| formula | symmetry | system | method | remark | result |
|---|---|---|---|---|---|
| niobium | Im-3m | Ca_{Nb} | PBEsol + defect scattering theory | - | residual resistivity per atomic percent in the dilute limit 5.03 μΩ cm per at.% |
| amorphous Al2O3 with 7.2 OH per 100 Å² of surface | - | reaction [C4H12NSi]* + Mo(PhEt)2 → [C4H12NSi]Mo(PhEt)* + PhEt (Mo(PhEt)2 = bis(ethylbenzene)molybdenum) at a full inhibitor layer of bis(dimethylamino)dimethylsilane (bound by SiMe2(NMe2)2 + H* → SiC4H12N* + C2H7N; 1.8 per nm²), less one molecule per cell,, cell footprint 1.11 nm² | rev-vdW-DF2//r2SCAN+rVV10 | not checked against measurements; one patch of a glass that a learned potential made; the slab has a lower form | overall reaction energy, separated reactants to separated products 1.78 eV |